With DFT (r2SCAN), we obtain for interstitial C at the coincidence interface of Si-terminated CoSi2(111) with β-Si3N4(0001) (1 solute per 0.49 nm², 4:1 surface unit cell match, twist angle 0°, Si3N4 strain -1.2% and -1.2%) (remark: this method missed its lab check; an idealized interface, with no sites tried inside the Si3N4; the fracture surfaces are metastable) a Rice-Wang strengthening energy per solute atom (positive = strengthening, negative = embrittling), solute remaining on the CoSi2 surface of 0.30 eV and a change in ideal work of separation per unit area on solute segregation, solute remaining on the CoSi2 surface of 0.10 J/m².

With DFT (r2SCAN), we obtain for Ag segregant at the N-terminated Cu(111)/TiN(111) coincidence interface (1 solute per 0.66 nm², 4:3 surface unit cell match, twist angle 30°, TiN strain -2.4% and -2.4%) (remark: this method missed its lab check; an idealized interface, with no sites tried inside the TiN) a Rice-Wang strengthening energy per solute atom (positive = strengthening, negative = embrittling), solute remaining on the TiN surface of -0.24 eV and a change in ideal work of separation per unit area on solute segregation, solute remaining on the TiN surface of -0.06 J/m².

Calculations on RhAl (CsCl prototype), Σ5 (310)[001] symmetric tilt GB, Ta on Rh site (one solute per 0.84 nm² of boundary area) with RPBE (remark: not checked against measurements) yield a solute-induced change in the work of separation per solute atom in the Rice-Wang model, lowest-energy site on either fracture surface (negative = embrittling) of 0.59 eV.

Calculations on indium at the coincidence-lattice interface of copper (111) with the tantalum-terminated (0001) face of WC-type TaN (1 solute per 0.66 nm², 4:3 surface unit cell match, twist angle 30°, TaN strain -0.6% and -0.6%) with RPBE (remark: the same calculation in r2SCAN missed its lab check; an idealized interface, with no sites tried inside the TaN; the conductor would break within itself first) yield a Δ(2γ_int) per solute atom in the Rice-Wang model, solute on the Cu fracture surface (negative = embrittling) of -0.85 eV.

With RPBE, we obtain for S substituting for Al at the coincidence interface of RuAl(110) with N-terminated TiN(111) (one solute atom per 1.64 nm², matched at 13:21 surface cells, rotated by 11.3°, TiN strained by 1.7% and -1.2%) (remark: the same calculation in r2SCAN missed its lab check; an idealized interface, with no sites tried inside the TiN) a Rice-Wang strengthening energy per solute atom (positive = strengthening, negative = embrittling), solute remaining on the TiN surface of 2.63 eV.

With DFT (r2SCAN), we obtain for Cl substituting for Si at the coincidence interface of C54 TiSi2(001) with Ti-terminated TiN(111) (one solute atom per 1.38 nm², matched at 7:19 surface cells, rotated by 4.2°, TiN strained by -3.1% and -3.6%, with a the shortest axis and c the longest) (remark: this method missed its lab check; an idealized interface, with no sites tried inside the TiN; may not be fully relaxed; the host has moments that may be an artifact; the interface was relaxed in a higher electronic state; the fracture surfaces are metastable; the conductor would break within itself first) a Rice-Wang strengthening energy per solute atom (positive = strengthening, negative = embrittling), solute remaining on the TiSi2 surface of -1.60 eV and a change in ideal work of separation per unit area on solute segregation, solute remaining on the TiSi2 surface of -0.19 J/m².

Calculations on C11b MoSi2 with As substituted on Si sites at the (103)[010] symmetric tilt grain boundary (one solute per 0.99 nm² of boundary area) with DFT-PBEsol (remark: not checked against measurements) yield a solute-induced change in the work of separation per solute atom in the Rice-Wang model, lowest-energy site on either fracture surface (negative = embrittling) of -1.24 eV.

With DFT (r2SCAN), we obtain for interfacial Co in the Mo(110)/Si3N4(0001) coincidence interface (beta polymorph of Si3N4) (1 solute per 1.05 nm², 15:2 surface unit cell match, twist angle 19.5°, Si3N4 strain 3.6% and 1.5%) (remark: this method missed its lab check; an idealized interface, with no sites tried inside the Si3N4) a Δ(2γ_int) per solute atom in the Rice-Wang model, solute on the Mo fracture surface (negative = embrittling) of 0.73 eV and an areal change in interface separation energy caused by the solute, solute left on the Mo surface of 0.11 J/m².

Calculations on Ti solute at the Σ5(310)[001] STGB in fcc Cu (one solute per 0.81 nm² of boundary area) with DFT-PBEsol (remark: only its sign in r2SCAN was checked against measurements) yield a change in ideal work of separation per segregant atom, Rice-Wang thermodynamic model, segregant remaining at its as-fractured site (negative if embrittling) of 1.22 eV.

Calculations on interstitial N at the Σ3 (111)[1-10] symmetric tilt grain boundary in NiAl with the CsCl structure (one solute per 0.57 nm² of boundary area) with DFT (r2SCAN) (remark: not checked against measurements) yield a solute-induced change in the work of separation per solute atom in the Rice-Wang model, lowest-energy site on either fracture surface (negative = embrittling) of -0.63 eV, a change in ideal work of separation per area, solute in its most stable free-surface site on either side of -0.18 J/m² and an energy to transfer the solute from an interstitial site in bulk NiAl to its most stable site on either fracture surface of -1.85 eV.

With DFT-PBEsol, we obtain for Ta at the Σ7 (321)[-111] symmetric tilt grain boundary in bcc Mo (one solute atom per 0.93 nm²) (remark: only its sign in r2SCAN was checked against measurements) a solute-induced change in the work of separation per solute atom in the Rice-Wang model, lowest-energy site on either fracture surface (negative = embrittling) of 0.20 eV.

With RPBE, we obtain for As substituting for Si at the coincidence interface of tetragonal WSi2(110) with Si-terminated 3C-SiC(111) (1 solute per 0.71 nm², 4:9 surface unit cell match, twist angle 0.2°, SiC strain -1.7% and -2.5%) (remark: the same calculation in r2SCAN missed its lab check; an idealized interface, with no sites tried inside the SiC; includes a transfer of charge that parted faces wouldn't have) a Rice-Wang strengthening energy per solute atom (positive = strengthening, negative = embrittling), solute remaining on the SiC surface of -1.38 eV.

Calculations on substitutional Ag on Si sites at the (011) twin boundary of C54-TiSi2 (solute coverage of one atom per 1.13 nm², a < b < c setting) with RPBE (remark: not checked against measurements; the fracture surfaces are metastable) yield a solute-induced change in the work of separation per solute atom in the Rice-Wang model, lowest-energy site on either fracture surface (negative = embrittling) of -1.76 eV.

With DFT-PBEsol, we obtain for C11b WSi2 with Cl substituted on Si sites at the (112)[1-10] symmetric tilt grain boundary (one solute per 0.82 nm² of boundary area) (remark: not checked against measurements) a solute-induced change in the work of separation per solute atom in the Rice-Wang model, lowest-energy site on either fracture surface (negative = embrittling) of -2.75 eV.

Calculations on P impurity at the Sigma 11 (113) symmetric tilt boundary about [1-10] in fcc Ir (one solute per 0.86 nm² of boundary area) with DFT-PBEsol (remark: only its sign in r2SCAN was checked against measurements) yield a solute-induced change in the work of separation per solute atom in the Rice-Wang model, lowest-energy site on either fracture surface (negative = embrittling) of -2.90 eV.

Calculations on S substituting for Cu at the metastable form of the coincidence interface of Al-terminated θ-CuAl2(001) with Ta-terminated WC-type TaN(0001) (1 solute per 1.08 nm², 3:15 surface unit cell match, twist angle 15°, TaN strain 0.1% and -3.7%) with DFT-PBEsol (remark: the same calculation in r2SCAN missed its lab check; an idealized interface, with no sites tried inside the TaN; the clean interface may be only metastable; a lower, rearranged form isn't counted; the conductor would break within itself first; the fracture surfaces are metastable) yield a Rice-Wang strengthening energy per solute atom (positive = strengthening, negative = embrittling), solute remaining on the CuAl2 surface of -0.52 eV.

Calculations on Si substituting for Ru at the metastable form of the coincidence interface of RuAl(110) with O-terminated α-quartz SiO2(0001) (one solute atom per 1.26 nm², matched at 10:6 surface cells, rotated by 0°, SiO2 strained by 1.1% and -1%) with DFT-PBEsol (remark: the same calculation in r2SCAN missed its lab check; an idealized interface, with no sites tried inside the SiO2; the partner has distorted; the clean interface may be only metastable; the interface was relaxed in a higher electronic state; the conductor would break within itself first; the fracture surfaces are metastable; the bare oxygen-rich face may have a lower form) yield a Rice-Wang strengthening energy per solute atom (positive = strengthening, negative = embrittling), solute remaining on the RuAl surface of 0.04 eV.

Calculations on Mn substituting for Al at the Σ3 (112)[1-10] symmetric tilt grain boundary in L12 Al3Sc (one solute atom per 1.64 nm²) with DFT (r2SCAN) (remark: not checked against measurements; the host has moments that may be an artifact; the cut leaves faces that lie above the crystal's plain ones) yield a solute-induced change in the work of separation per solute atom in the Rice-Wang model, lowest-energy site on either fracture surface (negative = embrittling) of -0.52 eV, a change in ideal work of separation per area, solute in its most stable free-surface site on either side of -0.05 J/m² and an E(solute at its most stable site on either fracture surface) − E(solute substituted in bulk Al3Sc) of -0.66 eV.

With RPBE, we obtain for boron at the (11-21)[1-100] symmetric tilt grain boundary in hcp ruthenium (one solute per 0.84 nm² of boundary area) (remark: only its sign in r2SCAN was checked against measurements) a solute-induced change in the work of separation per solute atom in the Rice-Wang model, lowest-energy site on either fracture surface (negative = embrittling) of -1.32 eV.

Calculations on IrAl(110) / TaN(0001) (WC type, Ta-terminated) coincidence interface containing interstitial O (1 solute per 1.14 nm², 9:16 surface unit cell match, twist angle 5.9°, TaN strain -0.4% and -4.2%) with DFT-PBEsol (remark: the same calculation in r2SCAN missed its lab check; an idealized interface, with no sites tried inside the TaN; the conductor would break within itself first) yield a Rice-Wang strengthening energy per solute atom (positive = strengthening, negative = embrittling), solute remaining on the TaN surface of -2.97 eV.

Calculations on manganese at the commensurate interface between Cu(111) and the Ta-terminated (0001) surface of trigonal Ta2N (1 solute per 0.72 nm², 13:9 surface unit cell match, twist angle 13.9°, Ta2N strain -1.2% and -1.2%) with RPBE (remark: the same calculation in r2SCAN missed its lab check; an idealized interface, with no sites tried inside the Ta2N; the conductor would break within itself first) yield a Rice-Wang strengthening energy per solute atom (positive = strengthening, negative = embrittling), solute remaining on the Ta2N surface of 0.31 eV.

Calculations on fcc Rh Σ7 (321)[-111] symmetrical tilt boundary containing Mn (one solute per 0.81 nm² of boundary area) with DFT (r2SCAN) (remark: only its sign was checked against measurements; the host has moments that may be an artifact) yield a solute-induced change in the work of separation per solute atom in the Rice-Wang model, lowest-energy site on either fracture surface (negative = embrittling) of -0.49 eV and a change in ideal work of separation per area, solute in its most stable free-surface site on either side of -0.10 J/m².

Calculations on Mn at the coincidence interface of Ir(111) with β-Si3N4(0001) (one solute atom per 1.60 nm², matched at 25:3 surface cells, rotated by 30°, Si3N4 strained by 3.2% and 3.2%) with DFT (r2SCAN) (remark: this method missed its lab check; an idealized interface, with no sites tried inside the Si3N4; includes a transfer of charge that parted faces wouldn't have) yield a Rice-Wang strengthening energy per solute atom (positive = strengthening, negative = embrittling), solute remaining on the Si3N4 surface of 0.61 eV and a change in ideal work of separation per unit area on solute segregation, solute remaining on the Si3N4 surface of 0.06 J/m².

Calculations on interstitial carbon impurity at the Σ5 (210)[001] symmetric tilt grain boundary of CsCl-type RuAl (one solute per 1.19 nm² of boundary area) with DFT-PBEsol (remark: not checked against measurements) yield a solute-induced change in the work of separation per solute atom in the Rice-Wang model, lowest-energy site on either fracture surface (negative = embrittling) of -0.54 eV.